Computed values

Formula	Case	Functional	Bond-breaking Pt···C distance [Å]	MBO(Pt–C) for the breaking bond	Bond-breaking Ge···H distance [Å]	MBO(Ge–H) for the breaking bond	Incipient Pt–H bond distance [Å]	Forming-bond Pt-H Mayer BO
transition state of the gas-phase ligand exchange Pt(CH3)3Cp + GeH4 → PtH(CH3)2Cp + GeH3CH3	reaction path with spin multiplicity 1	ωB97X-D3(BJ)	2.17	0.75	1.85	0.33	1.61	0.53